Co10CuNi (Cm)
functional: PBEsol
remark: doubtful: it relaxed to a cell whose proportions differ from the given one's by over 8%
formation energy per atom: 0.0 eV per atom

ordered In$_{0.6}$Al$_{0.4}$P$_{0.2}$As$_{0.8}$ (Imm2, orthorhombic)
functional: PBEsol
formation energy per atom: -0.3 eV per atom

TiPdAu$_2$ (Pmmn, orthorhombic)
functional: HSE06
remark: doubtful: it includes the strain energy of another functional's geometry
formation energy per atom: -0.5 eV per atom

Ta2Co3Ni3Al4 (I4/mmm)
functional: HSE06
formation energy per atom: -0.4 eV per atom